Computed values

crystal	symmetry	theory	density of states within about 0.4 eV of the Fermi energy [states/eV per atom]	spin polarization around the Fermi energy [%]	largest local spin magnetic moment μ_spin [Bohr magnetons]
Ni₄Au	C2/m	BEEF-vdW	1.438	-69.75	0.691